Task: estimate the DFT-PBEsol result for KRb2Sc3Te6 (Cm) (remark: doubtful).
Answer: static permittivity 16.3